Computed values

Compound & Symmetry & Functional & Result \\
\hline
FrRb3Se2 & P-4m2, No. 115 & r2SCAN & atomic volume 46.1 A^3/atom \\
CuBSSe & I212121, No. 24 & r2SCAN & calculated E_g 1.84 eV \\